When gallium(III) nitride in P42/mnm is calculated with vdW-DF3-opt2, the ΔE relative to the WZ phase is 59.55 meV/atom.
We ran HSE06 on zinc-blende beryllium sulphide in F-43m (remark: doubtful: it includes the strain energy of another functional's geometry) and found that its ΔE relative to the WZ phase is -6.93 meV/atom.